formula, system, functional, remark, result
bare Ir(111), "surface Ir atom (bonded to 9 Ir, and to N of the adsorbate; 0.1 Å above the adsorbate-free surface's top heavy atom; one of 2 alike) beside the adsorbed product of the step Hf(NMe2)4 → Hf(NMe2)3* + NMe2*, coverage 0.98 per nm²", r²SCAN on r²SCAN+rVV10 geometries, the product may have lower forms, ground-state Bader charge of Ir 0.07 e; q_Bader(Ir) with the core hole (hole charge included) -0.08 e; peak-to-peak variation of the initial-state iridium 4f7/2 shift among like atoms 0.13 eV
one Ir atom on free-standing single-layer 1H-MoS₂ with a lone substitutional Re on one Mo position, where it lands, r²SCAN+rVV10, -, "Bader effective charge of Ir, positive for electron loss 0.14 e; Ir magnetic moment (Hirshfeld) 0.00 Bohr magnetons; total spin magnetic moment 0 Bohr magnetons; minimum Ir–S distance 2.19 angstrom; minimum Ir–Re distance 2.65 angstrom"
an extra Ir atom in amorphous Ru50Zr50, "relaxed from the largest voids, mean over sites", DFT-r2SCAN, a learned potential made the glass, "q_Bader(Ir) at the lowest-barrier saddle point -1.72 e; Ir Bader volume in the transition state for the lowest-barrier migration hop 23.9 Å3; local magnetic moment of Ir at the transition state of the lowest-barrier jump 0.0 Bohr magnetons; NN distance of Ir (saddle point, lowest-barrier hop) 2.55 angstrom"
one Ir atom on free-standing monolayer h-BN with a four-atom hole (one N and its three neighbours) whose 6 rim atoms are replaced by O, where it lands, r²SCAN+rVV10, -, "Bader effective charge of Ir, positive for electron loss -0.01 e; Ir magnetic moment (Hirshfeld) 2.83 Bohr magnetons; total spin magnetic moment 3 Bohr magnetons; minimum Ir–O distance 2.47 angstrom"